DFT results

A (11-20) film of TaNbSi (about 8 Å thick) was studied in PBE, where its DOS near E$_{F}$ (about ±0.2 eV) equals 0.824 states/eV per atom. The (001) surface of YNbO4 in P2/c (7.9 Å film) was studied in r2SCAN, where its mean nearest-neighbour (NN) spacing equals 1.937 Å, its film thickness (nucleus to nucleus) equals 7.255 Å and its minimum atomic pair distance r$_{min}$ equals 1.832 Å. Within PBE, Fe2ScIn3S8 in R-3m is found to have a DOS near E$_{F}$ (about ±0.4 eV) of 0.385 states/eV per atom, a spin polarization P close to the Fermi level of -98.04 %, a highest spin magnetic moment among all atomic sites of 3.178 μB and an alloy formation enthalpy from the Fd$\bar{3}$m parent compounds FeIn$_{2}$S$_{4}$ and FeSc$_{2}$S$_{4}$ of 12.84 meV/atom. The point defect F$_{\mathrm{O}}$ (site 1 of 3) in Al$_{2}$LuScO$_{6}$ in P$\bar{3}$m1 (sublattice concentration 1/18) was studied in r2SCAN, where its total spin magnetic moment of the cell equals 0.938 μB and its highest spin magnetic moment among all atomic sites equals 0.166 μB.